Computed values

non-crystalline Ga-Zn oxide of metal composition Ga:Zn = 1:5, Zn atom (bonded to 3 O; to 5 O without the defect; 3.62 Å from the defect) at an O vacancy holding two H (charge +2; as one H on metal and a hydroxyl; the missing O was bonded to 2 Ga and 1 Zn; nearest metals Ga at 1.7 Å, Zn at 2.0 Å, Ga at 2.9 Å, Zn at 3.0 Å and Ga at 3.3 Å) | HSE06 on r²SCAN geometries (remark: such values missed their lab check; a learned potential made the glass; the sign means little, as η is near 1) | zinc-67 quadrupolar coupling C_Q: -49.0 MHz